galaxite (MnAl2O4)
functional: Boltzmann equation in r²SCAN+rVV10
mean width of the phonons, as a share of their frequency, in r2SCAN with dispersion forces at 300 K: 1.1 %

Bi2GeTe4 in R-3m
functional: Boltzmann equation in r²SCAN+rVV10
mean width of the phonons, as a share of their frequency, in r2SCAN with dispersion forces at 300 K: 8.7 %

Sb2OSeS in C2/m
functional: Boltzmann equation in r²SCAN+rVV10
mean width of the phonons, as a share of their frequency, in r2SCAN with dispersion forces at 300 K: 9.6 %

Y5AgTe4 in I4/m, temperature: 300
functional: Boltzmann equation in r²SCAN+rVV10
mean width of the phonons, as a share of their frequency, in r2SCAN with dispersion forces at 300 K: 0.8 %
share of the lattice thermal conductivity that is tunnelling between modes at 300 K by the Boltzmann equation in r2SCAN: 2.86 %

CeMo2O8 in P-3m1
functional: Boltzmann equation in r²SCAN+D4
mean width of the phonons, as a share of their frequency, in r2SCAN with dispersion forces at 300 K: 8.3 %

Hg4SeS3 in Pmn21
functional: Boltzmann equation in r²SCAN+rVV10
mean width of the phonons, as a share of their frequency, in r2SCAN with dispersion forces at 300 K: 15.8 %

Sb8Se3 in R-3m
functional: Boltzmann equation in r²SCAN+D4
mean width of the phonons, as a share of their frequency, in r2SCAN with dispersion forces at 300 K: 8.2 %